Within rVV10, C14H10 in P2_1, No. 4 (under 1 GPa) is found to have a computed smallest direct gap of 2.600 eV.
V2Cu in Fmmm (+2.4% biaxial strain in the (001) plane) was studied in SG4, where its mean Fermi velocity equals 3.154 10⁵ m/s, its energy relative to the unstrained cell equals 10.73 meV/atom and its mean in-plane stress, positive in tension equals 5.763 GPa.
Within HSE03, FeSnAl in I4mm, No. 107 is found to have a net moment of 0.40 μB per atom.
Within r²SCAN, Co2CuPtTi2Si6 in Pm, No. 6 is found to have a mean distance from the Ti site to its 8 nearest neighbours of 2.680 Å.
Ta3Mo5 in P4/mmm, No. 123 was studied in EAM (force field), where its lowest optical phonon at the zone centre (negative if imaginary) equals 66.69 cm⁻¹.
PbMgF4 in Cmcm, No. 63 was studied in GGA-PBEsol (remark: doubtful), where its hole mass (harmonic mean over directions) equals 1.732 m_e.
Within PET-OMAD-S (machine-learned potential), AlPS2 in P2/c is found to have a lowest optical phonon at the zone centre (negative if imaginary) of -234.6 cm⁻¹.
Within vdW-DF3-opt2, Ti2WSn in Cmcm (remark: doubtful: it includes the strain energy of another functional's geometry) is found to have an energy of formation of -0.27 eV per atom.